Compound  Space group  Functional  Remark  Result
Y2Si3O9  P63/mcm  derived from a search for surface states (r²SCAN)  may differ on a face or cut of like energy  fraction of the bulk semilocal band gap retained at the surface 88 %
AgBS2  I-42d  r²SCAN+rVV10  -  cell volume per atom 15.9 Å3/atom